DD-r2SCAN gives Pd on Si's site in diamond cubic Si (Fd-3m) (net spin 0 μB at charge 0 and 1 μB at charge -1) (remark: the spin is unsure; such values missed their lab check) a reorganisation energy λ for q = 0, starting at the q = -1 equilibrium geometry of 0.14 eV, a S (q = 0, from the q = -1 geometry) of 8.3, an effective vibrational quantum ħΩ at charge 0 along the generalized coordinate Q between charge states 0 and -1 of 17 meV, a reorganisation energy λ for q = -1, starting at the q = 0 equilibrium geometry of 0.14 eV, a S (q = -1, from the q = 0 geometry) of 11 and an effective vibrational quantum ħΩ at charge -1 along the generalized coordinate Q between charge states 0 and -1 of 13 meV.
hybrid DFT (HSE06) gives a Te_O center in baddeleyite-type HfO2 (on O bonded to 4 Hf at 2.20 Å on average, magnetization 0 μB per cell at charge +6 and 1 μB per cell at charge +5) (remark: it has rearranged away from the named sites; one charge is never the lowest (negative U); an unsure charge correction; such values missed their lab check) a reorganisation energy λ for q = +6, starting at the q = +5 equilibrium geometry of 1.66 eV and a reorganisation energy λ for q = +5, starting at the q = +6 equilibrium geometry of 2.29 eV.
DD-r2SCAN predicts that a Hg_Si center in low quartz (SiO2) (total spin moment of 0 μB in the 0 charge state and 1 μB in the -1 charge state, with a metastable structure in the -1 charge state) (remark: a lower electronic state was found; such values missed their lab check) has a reorganisation energy λ for q = 0, starting at the q = -1 equilibrium geometry of 3.96 eV and a reorganisation energy λ for q = -1, starting at the q = 0 equilibrium geometry of 5.35 eV.
DD-r2SCAN predicts that a Na_Ga center in wurtzite GaN (spin state with total moment 3 μB for defect charge +1 and 2 μB for defect charge 0) (remark: the spin is unsure; such values missed their lab check) has a reorganisation energy λ for q = +1, starting at the q = 0 equilibrium geometry of 0.49 eV, a S (q = +1, from the q = 0 geometry) of 12, an effective vibrational quantum ħΩ at charge +1 along the generalized coordinate Q between charge states +1 and 0 of 33 meV, a reorganisation energy λ for q = 0, starting at the q = +1 equilibrium geometry of 0.54 eV, a S (q = 0, from the q = +1 geometry) of 13 and an effective vibrational quantum ħΩ at charge 0 along the generalized coordinate Q between charge states +1 and 0 of 36 meV.